DFT results

r2SCAN+SOC predicts that CaSn(BO3)2 in R-3 has a valence-band spin splitting of 0.00 meV, a linear-in-k valence-band spin-splitting parameter of 0.00 eV Å, a spin splitting of the conduction band of 0.00 meV and a spin-splitting parameter α of the conduction band of 0.00 eV Å.
r²SCAN gives nickel platinum antimonide (Ni<sub>3</sub>Pt<sub>4</sub>Sb) in I4/mmm a R at λ = 450 nm of 58 %, a R at λ = 550 nm of 60 %, a R at λ = 633 nm of 62 % and a R at λ = 650 nm of 62 %.
r2SCAN shifted to the HSE06 gap predicts that K<sub>4</sub>HF<sub>3</sub> in Pm-3m has a static index of refraction (electronic only) of 1.45, a high-frequency relative permittivity of 2.09, an optical constant n at 589 nm of 1.46, an Abbe number V<sub>d</sub> of 48, a threshold energy for direct absorption of 1 per micrometer of 6.15 eV and a calculated blueshift of the absorption onset from the bandgap of 0.68 eV.
r2SCAN+rVV10 gives sodium erbium chloride (NaErCl<sub>4</sub>) in P2/c an energy offset between the first and second valence bands of 0.06 eV.
r²SCAN gives AgBS4O14 in P21/c a density-of-states mass of conduction electrons of 0.69 m_e, an effective density of states in the conduction band at 300 K of 1.4e+19 per cm³, a CB1–CB2 separation of 0.61 eV, a hole DOS mass m<sub>dh</sub> of 25 m_e, a N<sub>V</sub> (300 K) of 3.2e+21 per cm³ and an energy offset between the first and second valence bands of 0.00 eV.
r2SCAN+rVV10 shifted to the HSE06 gap predicts that yttrium indium telluride (YInTe<sub>2</sub>) in C2/m has a RI at 589 nm (along b) of 3.56, a refractive index at 589 nm normal to the bc plane of 4.05 and a refractive index n in the crystallographic c direction at λ = 589 nm of 4.49.
r²SCAN gives magnesium iridium germanide (Mg<sub>2</sub>Ir<sub>2</sub>Ge) in P4/mbm an average Bader charge of Mg of 1.61 e, an average Bader charge of Ir of -1.70 e and an average Bader charge of Ge of 0.19 e.
r²SCAN predicts that MgZr6Sb2 in P-62m has a volume-normalized absorption cross section of a small nanosphere in water (400–700 nm) of 16 μm²/μm³ and a volume-normalized absorption cross section of a small nanosphere in water (700–1350 nm) of 4.3 μm²/μm³.